Simulation summary

Mg<sub>6</sub>SiO<sub>8</sub> (space group Fm-3m) was studied in r2SCAN, harmonic, where its r2SCAN wavenumber of the lowest Γ-point optical phonon (negative when imaginary) equals 221 1/cm, its frequency of the top phonon branch at Γ at the r2SCAN level, ignoring LO-TO splitting equals 664 1/cm, its min. cell-doubling phonon freq. (r2SCAN, imaginary as negative) equals 155 1/cm, its most negative vibrational frequency with the r2SCAN meta-GGA (0 if all frequencies are real) equals 0 1/cm, its maximum phonon frequency (r2SCAN) equals 806 1/cm and its average phonon frequency ⟨ω⟩ calculated with r2SCAN equals 437 1/cm.
Within r²SCAN, LaPt<sub>3</sub>Si (space group P4mm) is found to have a B<sub>0</sub> of 156 GPa.
RbCrF6 (space group R-3) was studied in r2SCAN+U (remark: the magnetic order is undecided), where its magnetic moment per atom equals 0.12 μ_B/atom.
Within the RPA on formation and cohesion (on r2SCAN's orbitals), BiAl(BO3)2 (space group #148) is found to have a RPA-calculated E<sub>form</sub> of -2.52 eV per atom and an E<sub>coh</sub> (RPA) of 5.69 eV per atom.
the Bi<sub>3</sub>ScO<sub>6</sub>(11-20) surface (space group R-3) was studied in r²SCAN, where its ionisation energy equals 4.72 eV.
Within G0W0@HSE06, SrPr2Si2S8 (space group Cc) (remark: 4f levels left out) is found to have a smallest direct quasiparticle gap from G0W0 on top of HSE06 of 4.70 eV and a G0W0 offset of the lowest direct gap above the band gap (HSE06 starting point) of 0.00 eV.
Ti3AlN (space group Pm-3m) was studied in PBEsol+DMFT at 600 K with a fixed double counting, where its magnetic-ion share of the DMFT DOS at the gap edge where that share is smaller (0 if gapless or if a wide band sets the gap) equals 0.00 %.
Within AFQMC on cohesion (with the RPA's size correction), Rb<sub>2</sub>KSbBr<sub>6</sub> (space group Fm-3m) is found to have an atomisation energy per atom calculated with AFQMC of 2.812 eV per atom and a relative correlation contribution to the cohesive energy of 37 %.
Within r²SCAN, the ZrPt<sub>8</sub>(211) surface (space group I4/mmm) is found to have a surface formation energy of 2.07 J/m².
TiTe<sub>4</sub> (space group P4/mcc) was studied in r2SCAN+rVV10, where its formation energy equals -0.47 eV per atom.
Within r²SCAN, the Ti<sub>2</sub>CoNi(211) surface (space group Fm-3m) is found to have a surface formation energy of 2.31 J/m².
Sr<sub>4</sub>Mn<sub>3</sub>O<sub>10</sub> (space group Cmce) was studied in r2SCAN+U, where its formation energy equals -2.63 eV per atom.